Simulation summary

Within r2SCAN+U shifted to the HSE06 gap, Sr4Mn3O8Cl2 (space group I4/mmm, no. 139) is found to have a refractive index at long wavelengths of 2.20, an electronic permittivity of 4.82, a refractive index at 589 nm of 2.44, a birefringence at long wavelengths of 0.047, a birefringence at 589 nm of 0.215 and an onset of direct absorption at 1 per μm of 2.26 eV.
Within r²SCAN, La2Pt9Al16 (space group Immm, no. 71) is found to have a states at the Fermi level per eV per atom of its element (La 5d) of 0.45, a states at the Fermi level per eV per atom of its element (La 4f) of 0.072, a states at the Fermi level per eV per atom of its element (Pt 5d) of 0.13 and a states at the Fermi level per eV per atom of its element (Al 3p) of 0.20.
Sc2Zn3Sn3 (space group Pmmm, no. 47) was studied in r²SCAN, where its shear modulus equals 29.8 GPa, its Young's modulus equals 79.0 GPa, its Poisson ratio equals 0.32, its density equals 6.77 g/cm³, its hydrostatic bulk modulus equals 74.6 GPa and its universal anisotropy index equals 0.35.
Within r²SCAN, Mn3Ni5 (space group Cmmm, no. 65) is found to have a mean Bader charge (Mn) of 0.56 e and a mean Bader charge (Ni) of -0.34 e.
Within r2SCAN shifted to the HSE06 gap, K3Ca2TcO6 (space group C2/m, no. 12) is found to have an onset of direct absorption at 10 per μm of 1.87 eV and an efficiency of an ideal solar cell 0.5 μm thick by direct absorption of 11.8 %.
Ca3In2Ga2 (space group C2/m) was studied in r²SCAN, where its nearest neighbours (Ga–Ga) equals 2.45 Å, its nearest neighbours (In–Ga) equals 2.73 Å and its nearest neighbours (Ca–Ga) equals 3.16 Å.
Within r²SCAN, Sr5Cr2N6 (space group C2/c) is found to have a hole mass (along b) of 2.3 m_e, a hole mass (at 3° from a) of 3.0 m_e and a hole mass (at 3° from the normal to the ab plane) of 16 m_e.
Within r2SCAN+U, MgFeSi2O6 (space group C2/c, no. 15) is found to have a largest spin moment within a sphere of 3.47 μB.
Within r²SCAN, Lu6Co30P19 (space group P-6, no. 174) is found to have an electrons per atom (filled shells, Lu 5d) of 2.6, an electrons per atom (filled shells, Lu 4f) of 14, a band centre from the Fermi level (filled shells, Lu 4f) of -4.61 eV, an electrons per atom (filled shells, Co 3d) of 7.9, a band centre from the Fermi level (filled shells, Co 3d) of -2.26 eV and an electrons per atom (filled shells, P 3p) of 3.7.
Within r²SCAN, ordered BaIn1.5Ga0.5 (space group Cm, no. 8) is found to have a unscreened plasma energy of free electrons of 2.20 eV, a least unscreened plasma energy over polarisations of 1.77 eV, a lowest plasmon of 10.55 eV, a sunlight absorbed by an opaque piece of 42 %, a daylight through a 10 nm film of 16 % and a width of hyperbolic range of 0.00 eV.
Within r2SCAN shifted to the HSE06 gap, CuCNH2S2 (space group P212121, no. 19) is found to have a refractive index at long wavelengths of 2.26, an electronic permittivity of 5.12, a refractive index at 589 nm of 2.45, a birefringence at long wavelengths of 0.398, a birefringence at 589 nm of 0.549 and a Abbe number of 6.7.
ZrSn(PO4)2 (space group C2/m, no. 12) was studied in r2SCAN shifted to the HSE06 gap, where its onset of direct absorption at 1 per μm equals 5.11 eV, its calculated onset above band gap equals 0.17 eV, its onset of direct absorption at 10 per μm equals 5.20 eV, its direct absorption at 589 nm equals 0.00 per μm and its efficiency of an ideal solar cell 0.5 μm thick by direct absorption equals 0.0 %.